Computed values

Q: What does r²SCAN+rVV10 give for TiVGa6 (111) [P4/mmm, #123]?
A: The surface energy γ is 1.5 J/m2.

Task: estimate the DFT (r2SCAN) result for Cr4Nb9S16 (010) [C2, #5].
Answer: surface energy γ 1.1 J/m2

Q: What does DFT (r2SCAN) give for Zr3NbO (110) [Pm-3m, #221]?
A: The surface energy γ is 1.9 J/m2.

Q: What does r²SCAN+rVV10 give for RbSc3O5 (51-2) [C2/m, #12]?
A: The surface energy γ is 0.9 J/m2.

Q: What does DFT (r2SCAN) give for Sr5Hf2N6 (11-1) [C2/m, #12] (remark: perhaps lowered by a distortion)?
A: The surface energy γ is 0.5 J/m2.

Q: What does DFT (r2SCAN) give for the (111) surface of TiW2B4 [Pmma]?
A: The surface energy γ is 2.7 J/m2.

Task: estimate the DFT (r2SCAN) result for SrLaZnTaO6 (011) [P21, #4].
Answer: surface energy γ 1.1 J/m2

Q: What does DFT (r2SCAN) give for the (10-11) surface of LiCuZnTe2 [R3m]?
A: The surface energy γ is 0.3 J/m2.

Task: estimate the DFT (r2SCAN) result for ScPt2In2 (100) [Pmmn, #59].
Answer: surface energy γ 1.1 J/m2

Task: estimate the r²SCAN+rVV10 result for Cu4MgBeSi2Te8 (110) [P-4, #81].
Answer: surface energy γ 0.6 J/m2

Q: What does r²SCAN+rVV10 give for BeAl2SeS3 (101) [Pnma, #62]?
A: The surface energy γ is 0.3 J/m2.

Task: estimate the r²SCAN+rVV10 result for Ag3TaTe4 (310) [P-43m, #215] (remark: may be polar).
Answer: surface energy γ 0.5 J/m2

Q: What does r²SCAN+rVV10 give for the (010) surface of Tl6HgTcP8O16F16 [C2/m] (remark: perhaps lowered by a distortion)?
A: The surface energy γ is 1.3 J/m2.

Task: estimate the DFT (r2SCAN) result for PdAg (10-14) [R-3m, #166].
Answer: surface energy γ 1.2 J/m2

Task: estimate the DFT (r2SCAN) result for LiCuAl (10-11) [P-3m1, #164].
Answer: surface energy γ 0.9 J/m2

Task: estimate the DFT (r2SCAN) result for Zn3Ta4O13 (101) [P-1, #2].
Answer: surface energy γ 1.0 J/m2